Calculated properties

Within r²SCAN, the (101) surface of La2Ir3Sb4 [Pnma] (ending in La over Ir) is found to have a vacuum work function of 4.0 eV.
Within r2SCAN with HSE06 band edges, Zr on Sc's site in delafossite AgScO2 [R-3m] (remark: further charges may be stable) is found to have a transition level (-1/+1) above E_v of 3.19 eV and a transition level (-1/+1) below E_c of 0.33 eV.
The (110) facet of AgNb3O8 (silver niobium oxide) [Ibam] (outermost layer 3 O, subsurface Ag2Nb2, from the bulk band edges) was studied in r²SCAN, where its ionization energy equals 6.0 eV.
a BiTeSe(001) slab [C2/m] (outermost layer BiTe, subsurface Se, from the bulk band edges) was studied in HSE06, where its ionization energy equals 4.8 eV.